| Formula | Symmetry | Method | Average volume per atom [A^3/atom] |
|---|---|---|---|
| PbHfO4 | Cmmm | r2SCAN | 13.3 |
| Al₃ScO₆ | Pna2₁ | PBE0 | 9.8 |